Calculated properties

At the r2SCAN+rVV10 level, H2S on the fluorinated (111) surface of bixbyite Y2O3 carrying 9.3 F atoms per nm² (coverage 0.52 per nm², reacted: split into SH (on Y) and H (on O), 1 S-H bond opened) (remark: not checked against measurements; one of several forms of this termination; other products may be lower) shows an energy of reactive adsorption from the gas phase, negative for exothermic adsorption of -0.91 eV.
According to r2SCAN on r2SCAN+rVV10 geometries, a Cl atom (in Cl3Si; bonded to Si, and to Ir of the surface) of reacted SiCl4 (split into Cl3Si (on Ir and O) and Cl (on Ir)) on Ir(111), with a quarter layer of O in fcc hollows (2×2) (coverage 0.98 per nm²) (remark: other products may be lower) has a ground-state partial charge on Cl from Bader analysis of -0.63 e, a Q_Bader of Cl (final state, incl. core-hole charge) of -0.06 e and an adsorbate Bader electron gain in the core-hole state (overstates charge transfer) of 0.47.
According to RPBE, Ti substituting for Ni at the Σ3 (112)[1-10] symmetric tilt grain boundary in CsCl-type NiAl (one solute atom per 0.80 nm²) (remark: not checked against measurements) has a solute segregation energy to the energetically preferred site from a substitutional site in bulk NiAl (negative if bound) of -0.61 eV.
At the r2SCAN+rVV10//rev-vdW-DF2 level, the dissociation of adsorbed CHCHO into adsorbed CHCO and H on W(110) (remark: the same calculation in rev-vdW-DF2 missed its lab check) shows an Ea from the adsorbed reactant of 0.61 eV.
According to scalar-relativistic CCSD(T), a single gas-phase pair of neutral Na and W atoms (lowest-lying state found, measured from the free-atom dissociation limit) (remark: not checked against measurements) has an E_int at R = 0.3 Å of 4948.8 eV, an E_int at R = 0.35 Å of 3286.5 eV, an E_int at R = 0.4 Å of 2275.9 eV, an E_int at R = 0.45 Å of 1625.4 eV, an E_int at R = 0.5 Å of 1181.3 eV and an E_int at R = 0.6 Å of 642.5 eV.
At the PBE0-D3(BJ) level, the gas-phase reaction SbH2(OH) → SbH + H2O shows a magnitude of the imaginary vibrational frequency at the first-order saddle point of 1503 cm⁻¹, a dTS(Sb-H), breaking bond of 1.813 Å, a dTS(Sb-O), breaking bond of 2.198 Å and a transition-state O-H bond length (bond being formed) of 1.359 Å.
At the r2SCAN+rVV10//rev-vdW-DF2 level, an overlayer of N(CH3)2 on Si-terminated HfSi(210) (b < c < a setting) (simulation cell of 1.07 nm² in the surface plane) (remark: not checked against measurements; the surface itself rearranges; a forced packing, past saturation) shows a ΔEf per adsorbate at θ = 7.5 nm⁻² (ref. CH4(g), NH3(g), H2(g)) of 2.74 eV.
According to harmonic transition-state theory on RPBE//rev-vdW-DF2, the reaction Cu(cyclo[CCH2CH2CHCHCH2CH2CH])(hfac)* → Cu(hfac)* + cyclo[CCH2CH2CHCHCH2CH2CH]* on Al-terminated θ-CuAl2(001) (hfac: hexafluoroacetylacetonate) (remark: the saddle has no imaginary mode on a rigid slab) has a log10 of the reverse rate constant in s⁻¹ at 300 °C, per site at unit coverages of -2.3.
According to DFT-r2SCAN, a Zn atom (neighbours O at 1.93, 1.96, 2.00 and 2.03 Å; nearest metal Zn at 2.91 Å; 5.93 Å from the defect) at an O vacancy holding one H (charge 0; as H on metal; the missing O was bonded to 1 Ga and 2 Zn; nearest metals Ga at 1.6 Å, Zn at 2.1 Å, Zn at 2.9 Å, Zn at 3.1 Å and Zn at 3.5 Å) in amorphous Ga-Zn oxide (Ga:Zn = 1:5) (remark: a learned potential made the glass; this form is never the stable one in HSE06) has a s-projected atomic spin population (PAW sphere) of 0.002 electrons, a spin-up minus spin-down p occupancy of the atom's PAW sphere of 0.001 electrons and a d-orbital spin population in the atom's PAW sphere of 0.001 electrons.
According to DFT-r2SCAN, an O atom (bonded to 2 Ga; to 3 Ga without the defect; 2.11 Å from the defect) at an O vacancy holding one H (charge +1; as H on metal; the missing O was bonded to 3 Ga; nearest metals Ga at 2.0 Å, Ga at 2.2 Å, Ga at 2.7 Å, Ga at 3.0 Å and Ga at 3.3 Å) in amorphous In-Ga mixed oxide with a molar In-to-Ga ratio of 1:5 (remark: not checked against measurements; a learned potential made the glass; includes a lasting rearrangement of the glass; without the cell's charged background, about 0.2 eV higher per unit of positive charge; with the core hole its sign may differ) has a ΔEB(O 1s, initial state) with respect to the pristine-film O average of -0.82 eV and an O 1s binding energy shift without final-state effects, relative to the same atom in the absence of the defect of -0.12 eV.
According to r2SCAN+rVV10, single Al atom on freestanding pristine monolayer HfSe2 in the 1T phase (as adsorbed) has a q_Bader(Al) of 0.95 e and a nearest-neighbor Al–Se distance of 2.69 Å.
According to r2SCAN+rVV10, a pseudomorphic Os overlayer on Pd(110) (remark: this method missed its lab check on wetting; the program warned about an electronic state; the slab's magnetism may be an artefact) has an energy per atom to add ML 1, referenced to strain-free bulk metal (negative if wetting) of 1.89 eV, a formation energy per atom of monolayer 2 relative to the unstrained bulk metal of -0.25 eV, a formation energy per atom of monolayer 3 relative to the unstrained bulk metal of 0.36 eV, an areal energy cost of depositing the first monolayer from the bulk metal (negative if favorable) of 2.83 J/m², an Eb per atom at 1 ML vs. free atoms (positive = bound) of 6.67 eV and an energy change per atom on swapping the first monolayer with the substrate's outermost layer of -0.86 eV.